Relaxed structures from a DFT study of the reaction O-H* + WF6 → O-WF5* + HF (first ligand exchange) on hydroxylated α-Al2O3(0001), with 5.1 terminal OH and 5.1 bridging OH per nm²

They can include metastable forms, forms that only their symmetry keeps from distorting, and reference structures, such as a clean host or a free molecule. Many lattices were held, and may come from another functional. Learned potentials proposed many of the starting structures, and made any amorphous part.

A slab (56 Al, 6 F, 28 H, 98 O and 1 W atoms), relaxed in r2SCAN+rVV10 with the first 56 atoms held:
189
Lattice="12.5758 0 0 -6.2879 10.891 0 0 0 27.5" pbc="T T F"
H 12.078 0.426 6.001
H 7.579 1.984 6.002
H 3.086 3.545 6.004
H -1.402 5.098 6.001
H 6.686 6.653 6.001
H 2.189 8.203 6
H -2.3 9.76 6
O 7.993 1.37 6.608
O 3.509 2.935 6.608
O -0.982 4.489 6.608
O 7.103 6.042 6.608
O 2.608 7.594 6.608
O -1.886 9.149 6.608
O 6.199 10.703 6.608
H 1.772 1.181 8.071
H 9.855 2.739 8.071
H 5.36 4.297 8.069
H 0.868 5.855 8.068
H -3.622 7.409 8.068
H 4.464 8.963 8.068
H -0.028 10.52 8.068
Al 7.934 1.521 8.303
Al 3.443 3.078 8.302
Al -1.048 4.634 8.303
Al 7.036 6.189 8.303
Al 2.545 7.744 8.302
Al -1.947 9.3 8.302
Al 6.138 10.856 8.303
O 1.209 1.086 8.858
O 9.294 2.642 8.858
O 4.803 4.198 8.859
O 0.311 5.755 8.858
O -4.18 7.31 8.858
O 3.904 8.866 8.857
O -0.588 10.422 8.856
O 10.981 0.625 9.012
O 3.784 1.529 9.038
O 6.489 2.181 9.012
O -0.707 3.085 9.038
O 1.997 3.737 9.012
O 7.378 4.64 9.038
O -2.493 5.293 9.012
O 2.887 6.196 9.038
O 5.591 6.848 9.012
O -1.605 7.752 9.038
O 1.1 8.405 9.012
O 6.479 9.307 9.038
O -3.392 9.96 9.012
O 1.988 10.864 9.038
Al 5.336 1.127 9.858
Al 0.844 2.683 9.858
Al 8.929 4.239 9.858
Al 4.438 5.794 9.858
Al -0.054 7.351 9.858
Al -4.545 8.906 9.858
Al 3.54 10.462 9.858
Al 2.734 0.519 10.205
Al 10.815 2.075 10.2
Al 6.324 3.632 10.202
Al 1.834 5.189 10.199
Al -2.66 6.746 10.197
Al 5.427 8.299 10.201
Al 0.935 9.856 10.201
O 4.306 0.08 11.103
O 6.743 0.546 11.128
O 9.607 0.963 11.143
O -0.185 1.635 11.099
O 2.255 2.104 11.133
O 5.116 2.518 11.143
O 7.897 3.19 11.095
O 10.337 3.657 11.121
O 0.626 4.07 11.137
O 3.406 4.744 11.098
O 5.845 5.216 11.127
O 8.707 5.631 11.135
O -1.087 6.306 11.086
O 1.354 6.774 11.12
O 4.219 7.187 11.134
O 7 7.861 11.097
O -3.139 8.329 11.124
O -0.274 8.745 11.136
O 2.508 9.418 11.094
O 4.948 9.886 11.126
O -4.766 10.302 11.142
Al -0.917 4.678 11.934
Al 2.68 7.787 11.947
Al 12.559 0.001 11.955
Al 8.064 1.557 11.955
Al 3.582 3.115 11.961
Al 7.172 6.229 11.956
Al -1.811 9.335 11.958
Al 8.99 4.145 12.448
Al 5.404 1.023 12.468
Al 0.912 2.585 12.452
Al 4.511 5.701 12.457
Al 0.015 7.261 12.454
Al -4.475 8.809 12.459
Al 3.603 10.366 12.459
O 8.358 0.071 13.284
O 11.224 0.495 13.291
O 1.086 0.968 13.339
O 3.863 1.63 13.288
O 6.727 2.041 13.286
O 9.162 2.514 13.31
O -0.625 3.177 13.276
O 2.233 3.597 13.302
O 4.674 4.068 13.321
O 7.458 4.741 13.265
O -2.259 5.148 13.265
O 0.183 5.609 13.274
O 2.965 6.296 13.252
O 5.834 6.716 13.285
O 8.273 7.178 13.316
O -1.525 7.857 13.258
O 1.335 8.27 13.282
O 3.782 8.731 13.298
O 6.56 9.41 13.272
O -3.152 9.824 13.282
O -0.705 10.285 13.334
Al 2.667 0.502 14.223
Al 10.723 2.082 14.188
Al 6.256 3.626 14.216
Al 1.748 5.2 14.176
Al -2.72 6.738 14.214
Al 5.344 8.295 14.215
Al 0.866 9.836 14.261
Al -0.862 4.599 14.519
Al 2.74 7.684 14.534
Al 8.135 1.461 14.553
Al 3.652 3.037 14.567
Al 7.248 6.136 14.553
Al -1.738 9.233 14.554
Al 6.337 10.795 14.553
O 6.986 0.417 15.419
O 9.705 1.068 15.374
O 2.504 1.971 15.438
O 5.198 2.616 15.383
O -1.985 3.526 15.403
O 0.689 4.194 15.367
O 6.091 5.076 15.388
O 8.799 5.718 15.37
O 1.563 6.618 15.35
O 4.289 7.281 15.358
O -2.908 8.19 15.39
O -0.213 8.823 15.417
O 5.18 9.749 15.396
O -4.69 10.397 15.372
O 7.772 3.059 15.536
O -1.209 6.2 15.454
O 2.384 9.276 15.523
O -0.293 1.493 15.638
O 3.286 4.64 15.583
O 6.879 7.723 15.588
O -2.118 10.834 15.552
Al 1.037 2.643 16.009
Al 5.53 1.063 16.12
Al 9.131 4.173 16.113
Al 4.663 5.752 16.116
Al -4.337 8.855 16.12
Al 3.723 10.393 16.106
Al 0.189 7.302 16.2
H 11.614 1.433 16.342
H 7.233 2.964 16.341
H 2.669 4.674 16.337
H -1.736 6.083 16.263
H 6.321 7.6 16.379
H 1.941 9.042 16.372
H -2.636 10.697 16.367
F 1.318 7.982 17.498
F -0.569 6.746 17.717
O 5.385 1.177 17.812
O 1.111 3.018 17.787
O 8.969 4.256 17.8
O 4.733 5.995 17.795
O -4.293 9.103 17.803
O 3.645 10.558 17.795
H 1.254 4.05 18.03
O 1.576 5.405 18.235
H 5.8 0.581 18.437
H 1.553 2.464 18.442
H 5.182 5.429 18.423
H -3.884 8.51 18.434
H 3.772 9.853 18.433
H 9.357 3.682 18.458
W 1.031 6.721 19.276
F 2.604 7.694 19.484
F 0.057 8.279 19.677
F -0.444 5.798 19.95
F 1.672 6.089 20.891

A slab (56 Al, 5 F, 27 H, 98 O and 1 W atoms), relaxed in r2SCAN+rVV10 with the first 56 atoms held:
187
Lattice="12.5758 0 0 -6.2879 10.891 0 0 0 27.5" pbc="T T F"
H 12.078 0.426 6
H 7.579 1.984 6.002
H 3.086 3.545 6.004
H -1.402 5.098 6.001
H 6.686 6.653 6.001
H 2.189 8.203 6
H -2.3 9.76 6
O 7.993 1.371 6.608
O 3.509 2.935 6.607
O -0.982 4.489 6.608
O 7.103 6.043 6.608
O 2.608 7.594 6.608
O -1.886 9.149 6.608
O 6.199 10.703 6.608
H 1.772 1.181 8.071
H 9.855 2.739 8.071
H 5.36 4.297 8.069
H 0.868 5.855 8.068
H -3.622 7.409 8.069
H 4.464 8.963 8.069
H -0.028 10.52 8.068
Al 7.934 1.521 8.303
Al 3.443 3.078 8.303
Al -1.048 4.633 8.303
Al 7.036 6.189 8.303
Al 2.545 7.744 8.303
Al -1.947 9.3 8.302
Al 6.138 10.855 8.303
O 1.209 1.086 8.858
O 9.293 2.642 8.858
O 4.803 4.198 8.859
O 0.311 5.755 8.858
O -4.18 7.31 8.858
O 3.904 8.866 8.857
O -0.588 10.422 8.857
O 10.981 0.625 9.012
O 3.784 1.529 9.037
O 6.489 2.181 9.012
O -0.707 3.085 9.038
O 1.997 3.737 9.011
O 7.378 4.64 9.038
O -2.493 5.293 9.012
O 2.887 6.196 9.038
O 5.591 6.848 9.012
O -1.605 7.752 9.038
O 1.1 8.405 9.012
O 6.479 9.307 9.038
O -3.392 9.96 9.012
O 1.988 10.864 9.038
Al 5.336 1.127 9.858
Al 0.844 2.683 9.858
Al 8.929 4.239 9.858
Al 4.438 5.794 9.858
Al -0.054 7.351 9.858
Al -4.545 8.906 9.858
Al 3.539 10.462 9.858
Al 2.732 0.521 10.201
Al 10.816 2.077 10.201
Al 6.324 3.633 10.201
Al 1.833 5.188 10.2
Al -2.657 6.744 10.202
Al 5.427 8.299 10.201
Al 0.935 9.855 10.2
O 4.304 0.081 11.095
O 6.743 0.548 11.123
O 9.606 0.966 11.138
O -0.189 1.638 11.094
O 2.252 2.105 11.123
O 5.116 2.52 11.139
O 7.899 3.192 11.097
O 10.337 3.661 11.13
O 0.623 4.074 11.14
O 3.408 4.748 11.093
O 5.849 5.217 11.129
O 8.71 5.63 11.143
O -1.086 6.302 11.098
O 1.353 6.771 11.123
O 4.22 7.187 11.139
O 7.001 7.858 11.097
O -3.138 8.328 11.127
O -0.274 8.743 11.137
O 2.51 9.414 11.093
O 4.947 9.884 11.122
O -4.765 10.298 11.138
Al 12.559 0.005 11.948
Al 8.066 1.558 11.947
Al 3.575 3.117 11.95
Al -0.913 4.672 11.96
Al 7.173 6.23 11.956
Al 2.678 7.782 11.951
Al -1.812 9.339 11.954
Al 5.401 1.03 12.456
Al 0.909 2.589 12.456
Al 8.998 4.143 12.455
Al 4.507 5.702 12.455
Al 0.015 7.254 12.457
Al -4.476 8.812 12.46
Al 3.607 10.362 12.453
O 8.355 0.067 13.263
O 11.217 0.484 13.276
O 1.08 0.957 13.304
O 3.861 1.627 13.27
O 6.731 2.044 13.279
O 9.171 2.517 13.328
O -0.63 3.186 13.279
O 2.236 3.599 13.28
O 4.674 4.07 13.31
O 7.462 4.737 13.282
O -2.256 5.153 13.3
O 0.185 5.62 13.313
O 2.97 6.296 13.262
O 5.836 6.712 13.292
O 8.272 7.177 13.32
O -1.527 7.852 13.265
O 1.341 8.267 13.276
O 3.781 8.733 13.312
O 6.556 9.403 13.267
O -3.15 9.827 13.285
O -0.716 10.292 13.312
Al 2.649 0.52 14.212
Al 10.75 2.059 14.219
Al 6.238 3.628 14.205
Al 1.763 5.183 14.212
Al -2.724 6.746 14.217
Al 5.35 8.299 14.22
Al 0.857 9.839 14.213
Al 8.134 1.446 14.534
Al 3.637 3.024 14.547
Al 2.755 7.686 14.545
Al -1.748 9.249 14.55
Al 6.336 10.798 14.538
Al -0.837 4.587 14.563
Al 7.233 6.146 14.554
O -4.69 10.398 15.347
O 6.977 0.402 15.383
O 9.681 1.056 15.37
O 2.489 1.969 15.401
O 5.19 2.613 15.358
O -1.988 3.523 15.428
O 0.711 4.165 15.378
O 6.092 5.077 15.407
O 8.789 5.722 15.382
O 1.599 6.631 15.379
O 4.307 7.277 15.37
O -2.904 8.189 15.394
O -0.199 8.831 15.357
O 5.182 9.75 15.398
O -0.329 1.502 15.525
O 3.277 4.62 15.544
O 7.752 3.028 15.57
O -1.199 6.183 15.566
O 6.895 7.734 15.593
O 2.381 9.271 15.557
O -2.105 10.832 15.597
Al 9.101 4.144 16.01
Al 5.544 1.073 16.107
Al 1.035 2.61 16.112
Al 4.638 5.731 16.118
Al 0.172 7.297 16.114
Al -4.327 8.878 16.127
Al 3.733 10.4 16.115
H 11.733 1.392 16.346
H 2.712 4.546 16.334
H 7.183 2.9 16.352
H -1.756 6.126 16.371
H 6.343 7.596 16.382
H 1.854 9.133 16.367
H -2.669 10.706 16.384
O 5.645 1.343 17.787
O 0.852 2.656 17.798
O 8.947 4.218 17.783
O 4.524 5.859 17.805
O 0.408 7.426 17.79
O -4.226 9.26 17.78
O 3.649 10.554 17.804
F -2.403 6.432 18.005
F 7.502 6.369 18.09
H 6.131 0.78 18.39
H 1.232 2.035 18.419
H -0.231 7.739 18.428
H 4.001 9.925 18.434
H 4.921 5.275 18.45
H -3.977 8.689 18.508
W 8.864 5.502 19.038
F -3.671 7.099 20.028
F 7.577 4.734 20.1
F -2.404 4.82 20.131

A slab (56 Al, 5 F, 27 H, 98 O and 1 W atoms), relaxed in r2SCAN+rVV10 with the first 56 atoms held:
187
Lattice="12.5758 0 0 -6.2879 10.891 0 0 0 27.5" pbc="T T F"
H 12.078 0.426 6
H 7.579 1.984 6.002
H 3.086 3.545 6.004
H -1.402 5.098 6.001
H 6.686 6.653 6.001
H 2.189 8.203 6
H -2.3 9.76 6
O 7.993 1.371 6.608
O 3.509 2.935 6.607
O -0.982 4.489 6.608
O 7.103 6.043 6.608
O 2.608 7.594 6.608
O -1.886 9.149 6.608
O 6.199 10.703 6.608
H 1.772 1.181 8.071
H 9.855 2.739 8.071
H 5.36 4.297 8.069
H 0.868 5.855 8.068
H -3.622 7.409 8.069
H 4.464 8.963 8.069
H -0.028 10.52 8.068
Al 7.934 1.521 8.303
Al 3.443 3.078 8.303
Al -1.048 4.633 8.303
Al 7.036 6.189 8.303
Al 2.545 7.744 8.303
Al -1.947 9.3 8.302
Al 6.138 10.855 8.303
O 1.209 1.086 8.858
O 9.293 2.642 8.858
O 4.803 4.198 8.859
O 0.311 5.755 8.858
O -4.18 7.31 8.858
O 3.904 8.866 8.857
O -0.588 10.422 8.857
O 10.981 0.625 9.012
O 3.784 1.529 9.037
O 6.489 2.181 9.012
O -0.707 3.085 9.038
O 1.997 3.737 9.011
O 7.378 4.64 9.038
O -2.493 5.293 9.012
O 2.887 6.196 9.038
O 5.591 6.848 9.012
O -1.605 7.752 9.038
O 1.1 8.405 9.012
O 6.479 9.307 9.038
O -3.392 9.96 9.012
O 1.988 10.864 9.038
Al 5.336 1.127 9.858
Al 0.844 2.683 9.858
Al 8.929 4.239 9.858
Al 4.438 5.794 9.858
Al -0.054 7.351 9.858
Al -4.545 8.906 9.858
Al 3.539 10.462 9.858
Al 2.731 0.52 10.201
Al 10.816 2.077 10.201
Al 6.324 3.633 10.201
Al 1.833 5.188 10.2
Al -2.657 6.744 10.202
Al 5.427 8.3 10.201
Al 0.935 9.855 10.2
O 4.306 0.079 11.093
O 6.744 0.548 11.124
O 9.607 0.966 11.14
O -0.189 1.638 11.095
O 2.251 2.104 11.121
O 5.116 2.52 11.137
O 7.899 3.193 11.098
O 10.337 3.662 11.13
O 0.623 4.074 11.14
O 3.408 4.748 11.092
O 5.849 5.217 11.129
O 8.71 5.629 11.143
O -1.086 6.302 11.098
O 1.354 6.771 11.124
O 4.22 7.187 11.139
O 7 7.859 11.097
O -3.139 8.327 11.125
O -0.274 8.743 11.137
O 2.51 9.415 11.094
O 4.947 9.885 11.124
O -4.766 10.298 11.138
Al 8.066 1.559 11.949
Al 3.574 3.115 11.947
Al 12.56 0.006 11.951
Al -0.913 4.673 11.961
Al 7.173 6.231 11.956
Al 2.679 7.782 11.951
Al -1.813 9.338 11.951
Al 5.403 1.028 12.455
Al 0.909 2.589 12.457
Al 8.997 4.144 12.456
Al 4.508 5.701 12.455
Al 0.015 7.254 12.458
Al -4.478 8.811 12.459
Al 3.608 10.363 12.455
O 8.356 0.068 13.267
O 11.217 0.487 13.283
O 1.079 0.957 13.305
O 3.864 1.626 13.264
O 6.731 2.044 13.279
O 9.17 2.519 13.33
O -0.632 3.185 13.281
O 2.238 3.598 13.275
O 4.677 4.068 13.309
O 7.46 4.738 13.282
O -2.256 5.154 13.301
O 0.186 5.62 13.314
O 2.971 6.295 13.263
O 5.834 6.713 13.292
O 8.271 7.177 13.318
O -1.527 7.85 13.265
O 1.342 8.267 13.278
O 3.782 8.734 13.315
O 6.554 9.404 13.268
O -3.151 9.824 13.279
O -0.714 10.29 13.311
Al 2.653 0.515 14.209
Al 10.747 2.064 14.22
Al 6.239 3.629 14.204
Al 1.764 5.178 14.214
Al -2.727 6.746 14.217
Al 5.352 8.3 14.223
Al 0.857 9.841 14.216
Al 8.131 1.449 14.538
Al 3.644 3.017 14.54
Al 2.755 7.686 14.542
Al -1.748 9.246 14.545
Al 6.337 10.802 14.542
Al -0.838 4.589 14.564
Al 7.231 6.146 14.553
O -4.69 10.396 15.344
O 6.977 0.404 15.391
O 9.68 1.06 15.374
O 2.493 1.965 15.388
O 5.197 2.608 15.36
O -1.99 3.526 15.432
O 0.708 4.163 15.372
O 6.087 5.081 15.411
O 8.788 5.724 15.379
O 1.603 6.629 15.38
O 4.305 7.279 15.376
O -2.904 8.189 15.393
O -0.201 8.831 15.36
O 5.183 9.753 15.402
O -0.319 1.506 15.55
O 3.275 4.608 15.534
O 7.749 3.038 15.566
O -1.197 6.184 15.573
O 6.894 7.736 15.585
O 2.378 9.272 15.557
O -2.116 10.83 15.57
Al 9.099 4.151 16.018
Al 5.532 1.061 16.108
Al 1.054 2.617 16.113
Al 4.628 5.725 16.119
Al 0.176 7.296 16.113
Al -4.327 8.878 16.126
Al 3.73 10.401 16.112
H 7.158 2.942 16.335
H 2.74 4.489 16.34
H 11.723 1.392 16.356
H -1.757 6.13 16.378
H 6.355 7.588 16.381
H 1.853 9.134 16.368
H -2.664 10.708 16.369
O 5.519 1.237 17.798
O 1 2.731 17.805
O 8.924 4.231 17.786
O 4.6 5.683 17.814
O 0.463 7.432 17.785
O -4.246 9.257 17.78
O 3.632 10.534 17.804
F -2.398 6.434 17.988
F 7.51 6.409 18.066
H 5.987 0.676 18.415
H 1.474 2.155 18.405
H 3.952 6.103 18.38
H -0.173 7.722 18.438
H 4.07 9.968 18.438
H -3.988 8.691 18.508
W 8.847 5.528 19.029
F -3.665 7.138 20.001
F 7.583 4.78 20.119
F -2.402 4.86 20.111

A slab (56 Al, 5 F, 27 H, 98 O and 1 W atoms), relaxed in r2SCAN+rVV10 with the first 56 atoms held:
187
Lattice="12.5758 0 0 -6.2879 10.891 0 0 0 27.5" pbc="T T F"
H 12.078 0.426 6.001
H 7.579 1.984 6.002
H 3.086 3.545 6.004
H -1.402 5.098 6.001
H 6.686 6.653 6.001
H 2.189 8.203 6
H -2.3 9.76 6
O 7.993 1.37 6.608
O 3.509 2.935 6.608
O -0.982 4.489 6.608
O 7.103 6.042 6.608
O 2.608 7.594 6.608
O -1.886 9.149 6.608
O 6.199 10.703 6.608
H 1.772 1.181 8.071
H 9.855 2.739 8.071
H 5.36 4.297 8.069
H 0.868 5.855 8.068
H -3.622 7.409 8.068
H 4.464 8.963 8.068
H -0.028 10.52 8.068
Al 7.934 1.521 8.303
Al 3.443 3.078 8.302
Al -1.048 4.634 8.303
Al 7.036 6.189 8.303
Al 2.545 7.744 8.302
Al -1.947 9.3 8.302
Al 6.138 10.856 8.303
O 1.209 1.086 8.858
O 9.294 2.642 8.858
O 4.803 4.198 8.859
O 0.311 5.755 8.858
O -4.18 7.31 8.858
O 3.904 8.866 8.857
O -0.588 10.422 8.856
O 10.981 0.625 9.012
O 3.784 1.529 9.038
O 6.489 2.181 9.012
O -0.707 3.085 9.038
O 1.997 3.737 9.012
O 7.378 4.64 9.038
O -2.493 5.293 9.012
O 2.887 6.196 9.038
O 5.591 6.848 9.012
O -1.605 7.752 9.038
O 1.1 8.405 9.012
O 6.479 9.307 9.038
O -3.392 9.96 9.012
O 1.988 10.864 9.038
Al 5.336 1.127 9.858
Al 0.844 2.683 9.858
Al 8.929 4.239 9.858
Al 4.438 5.794 9.858
Al -0.054 7.351 9.858
Al -4.545 8.906 9.858
Al 3.54 10.462 9.858
Al 2.731 0.52 10.201
Al 10.816 2.077 10.201
Al 6.324 3.632 10.201
Al 1.833 5.188 10.2
Al -2.657 6.744 10.202
Al 5.427 8.299 10.201
Al 0.935 9.855 10.2
O 4.305 0.08 11.093
O 6.744 0.548 11.123
O 9.607 0.966 11.14
O -0.189 1.638 11.096
O 2.251 2.104 11.122
O 5.116 2.519 11.138
O 7.899 3.193 11.098
O 10.338 3.662 11.132
O 0.623 4.074 11.141
O 3.408 4.747 11.092
O 5.85 5.217 11.129
O 8.711 5.629 11.144
O -1.086 6.302 11.098
O 1.354 6.77 11.124
O 4.221 7.187 11.139
O 7 7.858 11.097
O -3.138 8.327 11.126
O -0.273 8.742 11.137
O 2.51 9.414 11.094
O 4.947 9.884 11.124
O -4.766 10.298 11.138
Al 8.066 1.559 11.948
Al 3.575 3.116 11.947
Al 12.56 0.005 11.95
Al -0.912 4.673 11.962
Al 7.173 6.23 11.956
Al 2.679 7.781 11.953
Al -1.812 9.339 11.952
Al 5.402 1.029 12.455
Al 0.908 2.588 12.457
Al 8.998 4.143 12.456
Al 4.508 5.7 12.455
Al 0.016 7.255 12.458
Al -4.477 8.812 12.459
Al 3.608 10.362 12.455
O 8.357 0.066 13.265
O 11.218 0.487 13.281
O 1.079 0.957 13.306
O 3.862 1.625 13.266
O 6.732 2.043 13.277
O 9.172 2.518 13.329
O -0.631 3.186 13.283
O 2.237 3.597 13.276
O 4.677 4.068 13.309
O 7.461 4.736 13.284
O -2.256 5.154 13.304
O 0.184 5.621 13.315
O 2.971 6.295 13.263
O 5.835 6.711 13.293
O 8.27 7.176 13.318
O -1.527 7.851 13.264
O 1.343 8.266 13.278
O 3.782 8.732 13.316
O 6.555 9.403 13.267
O -3.151 9.826 13.282
O -0.714 10.291 13.31
Al 2.65 0.516 14.211
Al 10.749 2.063 14.22
Al 6.239 3.626 14.207
Al 1.764 5.178 14.211
Al -2.728 6.748 14.215
Al 5.352 8.298 14.223
Al 0.857 9.84 14.216
Al 8.134 1.446 14.535
Al 3.641 3.018 14.54
Al 2.755 7.685 14.547
Al -1.748 9.248 14.547
Al 6.336 10.799 14.542
Al -0.839 4.592 14.567
Al 7.232 6.145 14.554
O -4.691 10.397 15.346
O 6.978 0.404 15.386
O 9.682 1.056 15.371
O 2.49 1.966 15.393
O 5.192 2.61 15.358
O -1.989 3.525 15.433
O 0.708 4.164 15.375
O 6.091 5.078 15.415
O 8.789 5.723 15.38
O 1.6 6.625 15.378
O 4.307 7.276 15.377
O -2.904 8.189 15.389
O -0.2 8.834 15.353
O 5.182 9.749 15.399
O -0.321 1.503 15.549
O 3.275 4.61 15.53
O 7.751 3.03 15.562
O -1.191 6.187 15.586
O 6.895 7.736 15.586
O 2.38 9.267 15.568
O -2.108 10.83 15.588
Al 9.098 4.147 16.013
Al 5.539 1.067 16.109
Al 1.047 2.616 16.113
Al 4.629 5.723 16.116
Al 0.18 7.31 16.113
Al -4.325 8.877 16.126
Al 3.733 10.399 16.116
H 7.187 2.903 16.348
H 2.738 4.511 16.337
H 11.72 1.386 16.354
H -1.765 6.147 16.381
H 6.349 7.598 16.379
H 1.852 9.123 16.378
H -2.662 10.7 16.381
O 5.598 1.324 17.791
O 0.963 2.743 17.805
O 8.904 4.206 17.781
O 4.424 5.799 17.802
O 0.353 7.629 17.776
O -4.248 9.246 17.782
O 3.676 10.561 17.807
F -2.464 6.422 17.995
F 7.433 6.343 18.078
H 6.006 0.718 18.411
H 1.354 2.122 18.419
H 4.853 5.235 18.445
H 0.775 7.034 18.396
H 4.068 9.955 18.435
H -3.927 8.692 18.495
W 8.81 5.497 19.03
F -3.745 7.095 20.014
F 7.528 4.717 20.093
F -2.459 4.821 20.13

A slab (56 Al, 5 F, 27 H, 98 O and 1 W atoms), relaxed in r2SCAN+rVV10 with the first 56 atoms held:
187
Lattice="12.5758 0 0 -6.2879 10.891 0 0 0 27.5" pbc="T T F"
H 12.078 0.426 6.001
H 7.579 1.984 6.002
H 3.086 3.545 6.004
H -1.402 5.098 6.001
H 6.686 6.653 6.001
H 2.189 8.203 6
H -2.3 9.76 6
O 7.993 1.37 6.608
O 3.509 2.935 6.608
O -0.982 4.489 6.608
O 7.103 6.042 6.608
O 2.608 7.594 6.608
O -1.886 9.149 6.608
O 6.199 10.703 6.608
H 1.772 1.181 8.071
H 9.855 2.739 8.071
H 5.36 4.297 8.069
H 0.868 5.855 8.068
H -3.622 7.409 8.068
H 4.464 8.963 8.068
H -0.028 10.52 8.068
Al 7.934 1.521 8.303
Al 3.443 3.078 8.302
Al -1.048 4.634 8.303
Al 7.036 6.189 8.303
Al 2.545 7.744 8.302
Al -1.947 9.3 8.302
Al 6.138 10.856 8.303
O 1.209 1.086 8.858
O 9.294 2.642 8.858
O 4.803 4.198 8.859
O 0.311 5.755 8.858
O -4.18 7.31 8.858
O 3.904 8.866 8.857
O -0.588 10.422 8.856
O 10.981 0.625 9.012
O 3.784 1.529 9.038
O 6.489 2.181 9.012
O -0.707 3.085 9.038
O 1.997 3.737 9.012
O 7.378 4.64 9.038
O -2.493 5.293 9.012
O 2.887 6.196 9.038
O 5.591 6.848 9.012
O -1.605 7.752 9.038
O 1.1 8.405 9.012
O 6.479 9.307 9.038
O -3.392 9.96 9.012
O 1.988 10.864 9.038
Al 5.336 1.127 9.858
Al 0.844 2.683 9.858
Al 8.929 4.239 9.858
Al 4.438 5.794 9.858
Al -0.054 7.351 9.858
Al -4.545 8.906 9.858
Al 3.54 10.462 9.858
Al 2.732 0.52 10.201
Al 10.816 2.078 10.201
Al 6.324 3.632 10.201
Al 1.832 5.188 10.2
Al -2.657 6.745 10.202
Al 5.427 8.299 10.201
Al 0.935 9.855 10.2
O 4.305 0.08 11.094
O 6.743 0.548 11.123
O 9.607 0.966 11.138
O -0.19 1.638 11.096
O 2.25 2.104 11.121
O 5.116 2.519 11.137
O 7.899 3.193 11.098
O 10.337 3.662 11.131
O 0.622 4.074 11.141
O 3.408 4.748 11.091
O 5.85 5.217 11.129
O 8.71 5.629 11.144
O -1.087 6.302 11.099
O 1.353 6.77 11.124
O 4.221 7.187 11.139
O 7 7.858 11.097
O -3.138 8.328 11.127
O -0.273 8.743 11.137
O 2.511 9.413 11.094
O 4.947 9.884 11.124
O -4.765 10.298 11.139
Al 12.559 0.005 11.95
Al 8.066 1.558 11.947
Al 3.574 3.116 11.946
Al -0.913 4.673 11.963
Al 7.172 6.231 11.956
Al 2.679 7.78 11.952
Al -1.811 9.339 11.955
Al 5.402 1.029 12.456
Al 0.907 2.589 12.455
Al 8.997 4.143 12.456
Al 4.508 5.7 12.455
Al 0.015 7.254 12.458
Al -4.476 8.812 12.46
Al 3.609 10.361 12.455
O 8.358 0.066 13.262
O 11.218 0.486 13.28
O 1.078 0.958 13.305
O 3.86 1.624 13.265
O 6.732 2.043 13.277
O 9.172 2.518 13.329
O -0.631 3.187 13.283
O 2.235 3.597 13.275
O 4.676 4.068 13.307
O 7.461 4.736 13.285
O -2.257 5.155 13.304
O 0.184 5.621 13.315
O 2.971 6.295 13.262
O 5.835 6.711 13.293
O 8.27 7.177 13.318
O -1.527 7.852 13.265
O 1.343 8.266 13.277
O 3.783 8.732 13.316
O 6.556 9.403 13.267
O -3.15 9.827 13.286
O -0.716 10.291 13.311
Al 2.648 0.519 14.209
Al 10.749 2.062 14.219
Al 6.237 3.625 14.209
Al 1.763 5.178 14.211
Al -2.727 6.749 14.216
Al 5.352 8.297 14.223
Al 0.858 9.839 14.212
Al 8.136 1.445 14.533
Al 3.637 3.018 14.537
Al 2.756 7.684 14.546
Al 6.335 10.799 14.541
Al -0.841 4.592 14.567
Al 7.232 6.145 14.554
Al -1.746 9.251 14.552
O -4.689 10.399 15.346
O 6.98 0.4 15.378
O 9.683 1.055 15.371
O 2.488 1.966 15.393
O 5.187 2.61 15.352
O -1.991 3.525 15.433
O 0.707 4.165 15.376
O 6.09 5.079 15.415
O 8.789 5.723 15.38
O 1.6 6.625 15.378
O 4.308 7.275 15.377
O -2.904 8.191 15.392
O -0.198 8.832 15.353
O 5.184 9.749 15.399
O -0.323 1.503 15.544
O 3.273 4.611 15.525
O 7.75 3.023 15.569
O -1.194 6.187 15.586
O 6.894 7.737 15.582
O 2.38 9.267 15.564
O -2.098 10.832 15.606
Al 9.094 4.146 16.013
Al 5.552 1.077 16.109
Al 1.043 2.616 16.112
Al 4.627 5.722 16.115
Al 0.179 7.308 16.114
Al -4.327 8.878 16.126
Al 3.733 10.397 16.115
H 11.717 1.39 16.349
H 2.739 4.514 16.334
H 7.202 2.877 16.365
H -1.77 6.15 16.379
H 6.348 7.601 16.376
H 1.849 9.127 16.372
H -2.663 10.701 16.391
O 5.704 1.392 17.777
O 0.942 2.737 17.803
O 8.902 4.216 17.78
O 4.408 5.785 17.8
O 0.342 7.614 17.779
O -4.264 9.243 17.783
O 3.667 10.552 17.805
F -2.488 6.444 17.999
F 7.412 6.342 18.063
H 6.152 0.804 18.387
H 1.301 2.103 18.424
H 4.844 5.226 18.442
H 0.767 7.017 18.396
H 4.058 9.942 18.431
H -3.951 8.688 18.499
W 8.789 5.508 19.025
F -3.79 7.106 20.012
F 7.506 4.719 20.08
F -2.481 4.846 20.134
